Calculated properties

A hydrogen interstitial (H_i) in Ti5Si3 (pentatitanium trisilicide) [P63/mcm, no. 193] (P_H2 = 1 bar, solid solution only, compounds not considered) was studied in RPBE on rescaled r2SCAN geometries (remark: not checked against measurements; beyond the dilute limit, so only a formal value), where its common logarithm of the equilibrium H-to-host atom ratio in solid solution at 100 °C equals 1.5 and its common logarithm of the equilibrium H-to-host atom ratio in solid solution at 400 °C equals -1.0.